First-principles data

B on C's site next to S on C's site in 4H-SiC in P63mc (in its lowest form at each charge) was studied in HSE06 hybrid DFT (remark: not checked against measurements), where its relaxation volume ΔV_rel of the -1 charge state, Fermi energy at the valence band edge equals 16.0 Å^3, its V_rel (q = -1, E_F = CBM) equals 15.6 Å^3, its change in formation energy per unit tensile biaxial strain in the (001) plane for charge state -1 with the Fermi level at the valence band maximum equals -416 meV/%, its lowest slope of formation energy vs. tensile strain among defect orientations, uniaxial stress along [100], charge -1, Fermi level at the valence band maximum equals -179 meV/% and its max ∂E_form/∂ε for [100] uniaxial stress, tension positive, maximum taken over orientations, charge state q = -1, ε_F = VBM equals -137 meV/%.
Within r2SCAN on HSE06 geometries, Hf-site Ni (NiHf) in tetragonal hafnium orthosilicate in I4₁/amd (charge -2, spin 1, about C2v symmetry, nucleus: O with 1 Si at 1.61 Å, 1 Hf at 2.06 Å and 1 Ni at 2.13 Å, 2.13 Å from the atom with the most spin, mean of 2 alike) is found to have a ¹⁷O quadrupolar coupling constant C_Q of -2.96 MHz and a Voronoi spin population of the atom of 0.049 electrons.
transgranular (lattice) diffusion of Y in fcc Ir was studied in r2SCAN meta-GGA (remark: this method missed its lab check), where its Q (formation + migration) equals 3.69 eV.
Within r2SCAN with semicore states, an O atom (bonded to 3 Ga at 1.85 to 1.91 Å) (the higher in coupling of 2 such) in amorphous Ga-Zn oxide (Ga:Zn = 5:1) (defect-free, quenched sample 5) (remark: such values missed their lab check; a learned potential made the glass) is found to have a ¹⁷O quadrupole coupling constant (C_Q) of 6.33 MHz.
Within rev-vdW-DF2, bond scission in Ta(CH₃)₂Cl₂* to give Ta(CH₃)Cl₂* and CH₃* on the N-terminated ε-TaN(101̄1) slab (remark: this method puts whole depositions too far uphill) is found to have a reaction energy relative to isolated adsorbed species, without coadsorbate interactions of -0.59 eV.
Within r2SCAN+rVV10, the band of the C-H stretch of CH bonded to two C and Rh (the higher in wavenumber of 2 such; 4 modes per cell) at the reacting site after the step RuCp2 → Ru(C5H5)* + C5H5* on bare (111)-oriented Rh (1.0 nm² surface cell) (remark: such values missed their lab check in r2SCAN+rVV10; the product may have lower forms) is found to have a lowest harmonic frequency in the band of 3144 cm^-1 and a max. harmonic freq. in the band of 3169 cm^-1.
a free-standing (111) film of 6 cation layers cut from polar orthorhombic (Pca21) HfO2 (polar axis c, with 1 × (OH⁻ added on the positive face and H⁺ added on the negative face), doped with 2 N for O and 1 O vacancy per 45 Å² cell, dopants in the middle layers) was studied in r2SCAN+rVV10 (remark: not checked against measurements; the doped film is only metastable; sensitive to the arrangement of H; the k-mesh can miss a band edge), where its ionization energy at the positive polar face equals 6.52 eV, its ionisation energy at the polarisation's negative face equals 5.86 eV, its EA of the positively polarized surface equals 2.35 eV, its χ (P⁻ surface) equals 1.69 eV and its calculated bandgap energy (counting any surface states) equals 4.2 eV.
the reaction Sc(N(CH3)2)3* → Sc(N(CH3)2)2* + N(CH3)2* on Al/Sc-terminated Al3Sc(111) precovered with 6.9 CH3 per nm² (2.03 nm² cell) was studied in RPBE//rev-vdW-DF2 (remark: getting through the layer probably has a higher barrier), where its TS energy vs. gas-phase reactant equals 2.54 eV.
Within BEEF-vdW on rescaled rev-vdW-DF2 geometries, atomic B on the Mo/Si-terminated tetragonal MoSi2(110) surface (B at 1.9 at./nm², strongest binding site) (remark: the same calculation in rev-vdW-DF2 missed its lab check on pure metals) is found to have an adsorption energy of B relative to gas-phase BH₃ − 3/2 H₂ (negative = exothermic) of -0.21 eV.
An F atom (in F4S; bonded to S, and to La of the surface; F-S 1.85 Å, F-surface La 2.73 Å) of reacted SF6 (split into F4S (on La) and 2 × F (on La)) on pristine hexagonal La₂O₃(0001) (at a coverage of 0.83/nm²) was studied in r2SCAN on r2SCAN+rVV10 geometries (remark: other products may be lower; a little less sure, as it converged slowly), where its atoms-in-molecules (AIM) charge on F with the core vacancy present and its charge counted equals 0.00 e and its Bader electron gain ΔN of the adsorbate in response to core ionization (overestimates the transferred charge) equals 0.12.
Within HSE06 on r2SCAN geometries, an O atom (neighbours Ga at 1.87 Å (which has 4 O), Zn at 1.95 Å (4 O), In at 2.07 Å (4 O); 3.2 Å from the defect) at an O vacancy (charge +2; the missing O was bonded to 1 In and 2 Ga; nearest metals In at 1.9 Å, Ga at 2.2 Å, Ga at 2.7 Å, Ga at 3.4 Å and Ga at 3.5 Å) in a-In–Ga–Zn–O with cation ratio In:Ga:Zn = 3:2:1 (remark: such values missed their lab check; a learned potential made the glass; includes a lasting rearrangement of the glass; the sign means little, as η is near 1) is found to have a ¹⁷O quadrupole coupling constant (C_Q) of 4.35 MHz and an EFG asymmetry parameter η of 0.91.
Within PBEsol on r2SCAN geometries, Sc diffusing by the vacancy mechanism in cubic niobium(IV) carbide in Fm3̄m (substitutional on the Nb site, paired with V_Nb) (remark: the same calculation in r2SCAN missed its lab check; the ideal crystal is unstable in this method) is found to have an activation energy for diffusion with a frozen-in vacancy concentration of 5.48 eV.
A neutral Zn atom on Ga's site in clean GaP (110) (1.25 nm² supercell) was studied in RPBE//r2SCAN+rVV10 (remark: r2SCAN+rVV10 missed its lab check), where its total-energy difference E_surface layer − E_6th layer equals -0.12 eV, its 6th-to-2nd-layer segregation energy, negative when segregation is favoured equals 0.01 eV, its 6th-to-3rd-layer segregation energy, negative when segregation is favoured equals 0.00 eV and its segregation energy from the sixth to the fourth atomic layer, negative if favourable equals 0.00 eV.
Within r2SCAN+rVV10//rev-vdW-DF2, the surface reaction CH₃CH(CH₃)NC(C)NCH(CH₃)CH₃_ads → CH₃CH(CH₃)NCC_ads + CH₃CH(CH₃)N_ads at the Co/Si-terminated (110) surface of CoSi₂ (remark: the same calculation in rev-vdW-DF2 missed its lab check) is found to have a forward barrier E_a,fwd, referenced to the adsorbed reactant of 0.77 eV.
Within r2SCAN meta-GGA, the 14 non-hydroxyl O atoms (those within 4 Å of the defect) at two interstitial H from a split H2 (charge 0; as one H on metal and a hydroxyl; the metals nearest to either H are Zn at 1.6 Å, Zn at 2.5 Å, In at 2.6 Å, In at 2.6 Å and In at 2.8 Å) in a-In–Ga–Zn–O with cation ratio In:Ga:Zn = 1:1:2 (remark: not checked against measurements; a learned potential made the glass) is found to have an average initial-state O 1s BE shift vs. the same atoms in the defect-free cell of -0.03 eV.
Within LAK with a full core hole on r2SCAN geometries, an O atom (neighbours Ga at 1.82 Å (which has 4 O), Ga at 1.89 Å (5 O), In at 2.25 Å (6 O)) in amorphous In-Ga-Zn oxide (In:Ga:Zn = 3:1:1) (defect-free, quenched sample 7, 1 eV broadening, energy scale calibrated to ZnO's measured peak) (remark: such values missed their lab check; a learned potential made the glass) is found to have an oxygen K-edge XAS onset (0.25 Mb cross-section threshold) of 532.16 eV, an absorption-weighted mean photon energy ⟨E⟩ at the O K edge from 528 to 548 eV of 538.59 eV, an energy of the 1st of 3 peaks in the oxygen K-edge X-ray absorption spectrum of 534.3 eV, an energy of the 2nd of 3 maxima in the oxygen K-edge X-ray absorption spectrum of 536.3 eV and a photon energy at the 3rd of 3 O K-edge absorption maxima of 538.4 eV.
Within r2SCAN+rVV10, TiO₂ (α-PbO₂ prototype, 16 f.u.) with 1 Zn-for-Ti and 2 Ta-for-Ti substitutions (most stable of the configurations tested, unstressed, C2 space group) (remark: not checked against measurements; the α-PbO2-type cell's phonons weren't tested) is found to have an average distance from Ti to its bonded neighbors of 1.941 Å, an ECoN(Ti) of 5.5, an average distance from Zn to its bonded neighbors of 2.054 Å, an ECoN(Zn) of 5.6, an average distance from Ta to its bonded neighbors of 1.968 Å and an ECoN(Ta) of 5.7.
An O atom (bonded to 4 In; 3.23 Å from the defect) at interstitial H (charge -1; as a hydroxyl; nearest metals In at 2.3 Å, In at 2.4 Å, In at 2.7 Å, In at 2.9 Å and In at 2.9 Å) in amorphous In-Ga-O with In:Ga = 3:1 was studied in LAK on r2SCAN geometries (remark: such values missed their lab check; a learned potential made the glass; metals trap two of the electrons, and in HSE06 such forms are almost never as stable as charge +1), where its ¹⁷O quadrupole coupling constant (C_Q) equals -1.85 MHz.
Within rev-vdW-DF2//r2SCAN+rVV10, a neutral Ge atom on Al's site in clean AlSb(110) (1.61 nm² cell) (remark: r2SCAN+rVV10 missed its lab check) is found to have a total-energy difference E_surface layer − E_6th layer of -0.53 eV, a 6th-to-2nd-layer segregation energy, negative when segregation is favoured of -0.11 eV, a 6th-to-3rd-layer segregation energy, negative when segregation is favoured of -0.14 eV and a segregation energy from the sixth to the fourth atomic layer, negative if favourable of -0.02 eV.
the gas-phase reaction of Rh(C₂H₄)₂(acac) with GeH₄ to give RhH(C₂H₄)₂(GeH₃)(acac) (acac: acetylacetonate) was studied in ωB97M-V//ωB97X-D3(BJ) (remark: this method missed its lab check on transition metals' reaction enthalpies; a species has a lower, rearranged form), where its 298 K reaction enthalpy equals -1.5 kJ/mol, its ΔG of reaction at 100 °C and 1 bar equals 48.3 kJ/mol, its ΔG of reaction at 200 °C and 1 bar equals 61.9 kJ/mol, its ΔG of reaction at 300 °C and 1 bar equals 75.2 kJ/mol and its ΔG of reaction at 400 °C and 1 bar equals 88.4 kJ/mol.
Within HSE06 hybrid DFT, a Ga self-interstitial next to Ga-site Ca (Gaᵢ–Ca(Ga)) in wurtzite gallium(III) nitride (most stable configuration of each charge state) (remark: not checked against measurements) is found to have a relaxation volume ΔV_rel of the +2 charge state, Fermi energy at the valence band edge of 21.3 Å^3, a V_rel (q = +2, E_F = CBM) of 33.5 Å^3, a change in formation energy per unit tensile biaxial strain in the (001) plane for charge state +2 with the Fermi level at the valence band maximum of -406 meV/%, a lowest slope of formation energy vs. tensile strain among defect orientations, uniaxial stress along [100], charge +2, Fermi level at the valence band maximum of -139 meV/% and a max ∂E_form/∂ε for [100] uniaxial stress, tension positive, maximum taken over orientations, charge state q = +2, ε_F = VBM of -134 meV/%.
gaseous SiF3(OSiH3) (name: trifluoro(siloxy)silane) was studied in binary-encounter-Bethe (BEB) theory on Hartree-Fock orbitals with an ωB97M-V threshold (remark: this method missed its lab check), where its peak electron-impact total ionization cross section (TICS) equals 9.51 Å².
Within CCSD(T)//ωB97X-D3(BJ), the gas-phase formation of BCl₂SCH₃ and HCl from BCl₃ and CH₃SH by protonolysis is found to have a 298 K reaction enthalpy of -6.9 kJ/mol.
An interstitial Os atom (Osᵢ) in hexagonal tantalum disilicide in P6₂22 was studied in PBEsol on r2SCAN geometries (remark: not checked against measurements), where its dissolution energy of Os, referenced to bulk Os equals 3.58 eV.